compound  system  functional  remark  Gibbs energy barrier at 25 °C (largest rise from the reactants or any minimum reached first) [kJ/mol]
aqueous-phase Si–O bond scission in the SiO₂ cluster model Si(OSiH₃)₂F-OSiH₃ by HF in the presence of H₃PO₄  extra explicit H2O: 3, etchant: 1 mol/L, preassociated, mechanism: associative, path: alternative to lowest found  ωB97M-V/SMD//B3LYP-D4  this method missed its lab check  60.0
the aqueous cleavage of the Si-N bond of SiF-NH at a corner of the cage Si4(NH)6, whose other corners bear H (a cluster model of silicon nitride) by water  3 further explicit waters, in pure water, an alternative to the lowest path found, associative path  ωB97M-V/SMD//B3LYP-D4  this method missed its lab check; ωB97M-V's Si-N barriers are far below those from measured etch rates  80.2